## Hf₃C₂N [#71], (001) face, 14.6 Å thick layer
DFT (PBEsol) results
density of states within about 0.2 eV of the Fermi level: 0.354 states/eV per atom